## underdense amorphous InGaZnO4 of density 5.53 g/cm³, Ga atom (neighbours O at 1.85, 1.87, 1.87 and 1.88 Å; nearest metal In at 2.93 Å; 3.9 Å from the defect) at an O vacancy holding two H (charge +1; as two H on metals; the missing O was bonded to 1 Ga and 2 Zn; nearest metals Zn at 1.8 Å, Ga at 2.2 Å, Zn at 2.5 Å, Zn at 3.3 Å and Ga at 3.7 Å)
LAK on r2SCAN geometries results
remark: a learned potential made the glass; the structure isn't a minimum in HSE06; this form is never the stable one in HSE06
s-like net spin within the atom's PAW radius: -0.002 electrons
p-projected spin density integrated over the atomic PAW sphere: -0.002 electrons
l = 2 spin population in the atom's PAW augmentation sphere: 0.002 electrons

## an O vacancy near the interface of amorphous SiO2 on amorphous InGaZnO4, 0.7 Å into the amorphous InGaZnO4 from interface 2, total charge +2, reaction: H in the O vacancy + H on a nearby anion → the vacancy + H2
HSE06 + transition-state theory with a kT/h prefactor results
remark: one path at one site in one model; may include a change elsewhere in the stack; not checked against measurements
order of magnitude, log10(k/s⁻¹), of the forward rate with zero-point vibrational energy correction at 125 °C: -7.1
order of magnitude, log10(k/s⁻¹), of the forward rate with zero-point vibrational energy correction at 400 °C: 1.3
base-10 logarithm of the reverse rate constant (s⁻¹) including zero-point energy at 125 °C: 6.1
base-10 logarithm of the reverse rate constant (s⁻¹) including zero-point energy at 400 °C: 9.1

## pyridine adsorbed on aminated monoclinic HfO2(001), with 3.8 bridging NH2 and 3.8 bridging OH per nm², molecularly adsorbed at 0.95 per nm²
RPA@PBEsol//r2SCAN+rVV10 results
remark: not checked against measurements; the surface is metastable, as it has a lower form
electronic adsorption energy ΔE_ads, exothermic negative: -0.75 eV

## MoOF2* → MoF2* + O* on Mo(321)
harmonic transition-state theory on RPBE//rev-vdW-DF2 results
lg(k_fwd/s⁻¹) at 200 °C: 8.3
lg(k_fwd/s⁻¹) at 300 °C: 9.1
lg(k_fwd/s⁻¹) at 400 °C: 9.7
log10 of the reverse reaction rate per site in s⁻¹ at unit coverages and 300 °C: 6.6

## a-In–Ga–Zn–O with cation ratio In:Ga:Zn = 1:3:2, O atom (bonded to 1 Ga and 2 Zn; 3.64 Å from the defect) at an O vacancy holding one H (charge -1; as H on metal; the missing O was bonded to 3 Ga and 1 Zn; nearest metals Ga at 2.0 Å, Ga at 2.2 Å, Ga at 2.4 Å, Zn at 2.4 Å and Ga at 3.0 Å)
r2SCAN results
remark: not checked against measurements; a learned potential made the glass; it may ionize in a larger cell; metals trap two of the electrons, and in HSE06 such forms are almost never as stable as charge +1; includes a lasting rearrangement of the glass; without the cell's charged background, about 0.2 eV higher per unit of positive charge; with the core hole its sign may differ
initial-state O 1s core-level shift (CLS) from the mean O binding energy in the defect-free film: -0.14 eV
O 1s BE shift (initial state only, same atom, defective minus pristine): 0.09 eV

## wurtzite GaN, Fe_i center, charge +3, spin 5/2, about C3v symmetry, nucleus: Ga with 4 N at 1.93 to 1.99 Å, 3.87 Å from the atom with the most spin, mean of 3 alike
PBEsol on HSE06 geometries results
CQ(⁶⁹Ga): 11.6 MHz
Voronoi spin population of the atom: 0.002 electrons

## gas-phase [SiCl3(CH2CH2CH3)···Si(OH)(NH2)3]‡ transition state en route to Si(NH2)3(OSiCl2(CH2CH2CH3)) + HCl, singlet path; second reactant: a molecular model of a silanol on nitride; surface modeled: silicon nitride
ωB97X-D3(BJ) results
imaginary-mode wavenumber (magnitude): 166 cm-1
sum of Hirshfeld charges on the atoms of the first reactant: -0.25 e

## amorphous In-Ga-Zn oxide (In:Ga:Zn = 1:1:2), H on metal at an O vacancy holding one H (charge +1)
LAK on r2SCAN geometries results
remark: such values missed their lab check, which had only other elements; a learned potential made the glass; some sites include a lasting rearrangement of the glass
²H quadrupole coupling e²qQ/h (C_Q), average magnitude over 17 sites: 0.056 MHz
minimum magnitude of the ²H quadrupolar coupling constant C_Q over 17 sites: 0.035 MHz
largest absolute ²H quadrupole coupling constant C_Q among 17 sites: 0.085 MHz
SD (1σ) of abs(C_Q) for ²H over 17 sites: 0.015 MHz

## [PtCl2(OH)(H2O)]- in aqueous media, singlet square-planar complex
ωB97M-V/SMD//B3LYP-D4 with no outer waters results
HOMO level: -8.578 eV
lowest virtual orbital energy εL (possibly a diffuse state): 0.767 eV
ΔG_solv (implicit solvent): -276.6 kJ/mol
μ (center-of-mass origin): 8.56 D

## c-C5H5(a) → c-[CCHCHCHCH](a) + H(a) on Al3Ta(110) (Al-terminated)
harmonic transition-state theory on RPBE//rev-vdW-DF2 results
lg(k_fwd/s⁻¹) at 200 °C: -4.3
lg(k_fwd/s⁻¹) at 300 °C: -1.4
lg(k_fwd/s⁻¹) at 400 °C: 0.7
log10 of the reverse reaction rate per site in s⁻¹ at unit coverages and 300 °C: 5.8

## amorphous SiO2 with 4.1 OH per nm², reaction [C2H3O2]* + Mo(cht)(CO)3 → [C2H3O2]Mo(cht)(CO)2* + CO (Mo(cht)(CO)3 = tricarbonyl(cycloheptatriene)molybdenum) at a full inhibitor layer of acetic acid (bound by AcOH + OH* → C2H3O2* + H2O; 3.4 per nm²), less one molecule per cell,, 1.45 nm² cell, gas at 10 Pa
transition-state theory on optB88-vdW//r2SCAN+rVV10 results
remark: not checked against measurements; an unconfirmed saddle; one patch of a glass that a learned potential made; the slab has a lower form; with estimated vibrations
activation energy for reaction out of the adsorbed state from the Arrhenius equation at 250 °C: 1.65 eV
log10 k_fwd (k_fwd in s⁻¹, adsorbed reactant) at 250 °C: -2.8
log10(k_rev/s⁻¹) at 250 °C: 9.3
log10 of the probability of reaction per gas-surface collision at 250 °C: -12.2

## 4H-SiC, F_C center, C(k) site, total magnetization 1 μ_B (q = +2) and 0 μ_B (q = +1)
HSE06 results
remark: one charge is never the lowest (negative U); such values missed their lab check
reorganisation energy λ for q = +2, starting at the q = +1 equilibrium geometry: 1.06 eV
Huang–Rhys factor S for relaxation in charge state +2 from the geometry of charge state +1: 38
ħω_eff, charge state q = +2, along the +2/+1 configuration coordinate: 26 meV
reorganisation energy λ for q = +1, starting at the q = +2 equilibrium geometry: 0.72 eV
Huang–Rhys factor S for relaxation in charge state +1 from the geometry of charge state +2: 20
ħω_eff, charge state q = +1, along the +2/+1 configuration coordinate: 33 meV

## a-In–Ga–Zn–O with cation ratio In:Ga:Zn = 10:1:1, O atom (bonded to 3 In and 1 Zn at 2.11 to 2.18 Å), defect-free quenched configuration #1
LAK on r2SCAN geometries results
remark: such values missed their lab check; a learned potential made the glass
¹⁷O quadrupole coupling C_Q (eQV_zz/h): 1.56 MHz

## gas-phase ligand exchange Ru(Me-amd)2(CO)2 + Si2H6 → RuH(Me-amd)(CO)2 + CH3NC(CH3)N(CH3)SiH2SiH3, Me-amd: N,N'-dimethylacetamidinate
ωB97M-V//ωB97X-D3(BJ) results
remark: not checked against measurements
TS enthalpy at 298 K relative to separated reactants (singlet pathway, step 2 of 2): 62.7 kJ/mol

## gas-phase dissociative ionization e⁻ + Mg(NMe2)(OH) → Mg(NMe2)⁺ + OH + 2 e⁻
ωB97M-V//ωB97X-D3(BJ) results
remark: not checked against measurements; a ground state's spin is unsure
reaction threshold energy from thermochemistry at 0 K: 11.56 eV

## 2-atom tungsten cluster on an unsupported MoS2 monolayer with one out of 16 upper-layer S atoms missing, no reaction with the surface
PBEsol results
remark: the same calculation in r2SCAN+rVV10 missed its lab check; only one of the forms has an atom in the vacancy; rests on an intact structure that is metastable against reacting with the surface; the flat form isn't level
energy of the heaped or upright form less the flat-lying form: 3.89 eV

## clean (110) surface of tungsten, tetrakis(dimethylamido)hafnium adsorbed on a full inhibitor layer of C6H6 (bound by C6H6 → C6H5* + ½ H2; 2.7 per nm²), less one molecule per cell,, 1.48 nm² supercell
rev-vdW-DF2//r2SCAN+rVV10 results
remark: not checked against measurements
molecular E_ads, negative for exothermic adsorption: -0.90 eV

## gaseous BBr, name: boron monobromide
B2GP-PLYP-D3(BJ)//ωB97X-D3(BJ) results
vertical IP: 9.71 eV
adiabatic ionization energy (AIE): 9.48 eV

## Al [Fm-3m], free-standing 0.42 nm thick (110) film, 3 atomic layers, 300 K, current along [001]
RPBE on rescaled r2SCAN geometries results
remark: not checked against measurements
width-normalised Sharvin conductance GSh/W: 6.60 G₀/nm
Sharvin conductance per unit cross section GSh/A: 1.19 ×10¹⁵ S/m²
(G_bal/A)/(G_bal/A)_bulk: 0.776
electrical conductivity normalized to the bulk value for the same constant relaxation time: 0.636

## hexagonal Ru [P63/mmc, No. 194], Sn solute atom at the (0001) surface, close-packed B step with a triangular microfacet, on unreconstructed stepped (01-19) with terraces averaging 10.5 Å wide between alternating A- and B-type steps, one Sn every 8.1 Å along the step
RPBE on rescaled PBEsol geometries results
remark: not checked against measurements
terrace-to-step segregation energy (lowest-energy site on each, positive for enrichment at steps): 0.33 eV
change in step formation energy per unit length when Sn moves from a terrace site to a step site: -41 meV/Å
log10 enrichment factor of the preferred step site over the preferred terrace site from dilute-limit Boltzmann statistics at 25 °C: 5.6
log10 enrichment factor of the preferred step site over the preferred terrace site from dilute-limit Boltzmann statistics at 200 °C: 3.5
log10 enrichment factor of the preferred step site over the preferred terrace site from dilute-limit Boltzmann statistics at 400 °C: 2.5

## beta-Si3N4 [P63/m, No. 176], Ge_Si–C_N complex, charge 0, spin 1/2, on the N site with 3 Si at a mean 1.73 Å, about Cs symmetry, nucleus: C with 2 Si at 1.80 Å and 1 Ge at 1.86 Å, part of the defect and with the most spin
HSE06 results
isotropic HFCC for ¹³C: 63.5 MHz
dipolar ¹³C hyperfine coupling constant T (A∥ = a_iso + 2T): 67.1 MHz
Voronoi spin population of the atom: 0.743 electrons
spin-up minus spin-down s occupation in the atom's PAW sphere: 0.022 electrons
p-projected spin magnetization within the atom's PAW sphere: 0.375 electrons

## fifth transition state in the aqueous cleavage of the Hf-O bond of Hf(OH)2F-OHf(OH)3 (a cluster model of HfO2) by H2O2 (keeping its O-O bond), 3 further explicit waters, etchant at 1 mol/L, a path on which the metal first binds the new group; at this point: Hf-O breaks
B3LYP-D4/C-PCM results
Hf–O distance to the leaving group: 3.130 Å
abs(ν_imag): 90 cm-1

## an isolated pair of neutral Ti and I atoms, lowest electronic state found, the interaction energy over the bare nuclei's repulsion
scalar-relativistic r2SCAN results
remark: not checked against measurements
screening function at an interatomic distance of 0.6 Å: 0.0384
screening function at an interatomic distance of 0.7 Å: 0.0264
screening function at an interatomic distance of 0.8 Å: 0.0191
screening function at an interatomic distance of 0.9 Å: 0.0143

## MgO [Fm-3m], Na on Mg's site next to a vacancy of O, in its lowest form at each charge
r2SCAN results
remark: not checked against measurements
relaxation volume of the defect with charge +1, electron chemical potential at the VBM: 8.1 Å3
relaxation volume in charge state +1 with the Fermi level at the conduction band minimum: 17.9 Å3
lowest (most negative or least positive) strain derivative of the formation energy among defect orientations, (001) biaxial tension, charge state +1, Fermi level at the valence band maximum: -168 meV/%
(dE_f/dε_∥)_max over orientations, (001) biaxial strain, tension positive, q = +1, EF = E_VBM: -92 meV/%
strain sensitivity of the defect formation energy under [110] uniaxial tensile stress, signed minimum over orientations (q = +1, Fermi level at VBM): -80 meV/%
max ∂E_form/∂ε for [110] uniaxial stress, tension positive, maximum taken over orientations, charge state q = +1, εF = VBM: -44 meV/%